Simulation summary

We ran PBEsol ΔSCF on r2SCAN+rVV10 geometries on a surface Ru atom (bonded to H and 9 Ru; 1.2 Å below the adsorbate-free surface's top heavy atom; one of 2 alike) beside reacted SiH4 (split into SiH2 (on Ru) and 2 × H (on Ru)) on Ru(0001) with a quarter monolayer of atomic oxygen adsorbed at hcp hollows in a (2×2) arrangement (surface coverage 0.99 nm⁻²) (remark: its lab check passed, but had no case like this; other products may be lower) and found that its Fermi-referenced Ru 3d5/2 XPS binding energy calibrated to a single measured peak is 279.54 eV and its ΔEB(Ru 3d5/2) relative to the substrate line is -0.45 eV.